We ran PET-OMat-S (machine-learned potential) on CuAu-type InGaP2 (ε_biax = +1.5% in the (001) plane) and found that its atomic volume is 24 Å^3/atom. When CdHgS2 (P3m1) (+1% uniaxial strain along [11-20]) is calculated with PET-OMat-S (machine-learned potential), the strain energy is 0.430 meV per atom and the uniaxial normal stress (compression negative) is 0.494 GPa. When Mg6WTeO12 (R-3) is calculated with SevenNet-l3i5 (machine-learned potential), the elastic constant C44 is 68.27 GPa, the Poisson's ratio (Voigt–Reuss–Hill average) is 0.295, the longitudinal wave velocity of the polycrystalline aggregate is 6.511 km/s, the polycrystalline shear wave velocity is 3.509 km/s and the Debye temperature (elastic) is 517.7 K. We ran DFT (PBEsol) on InAlGa2As2Sb2 (Pm) and found that its ΔE_f is -0.2 eV atom⁻¹.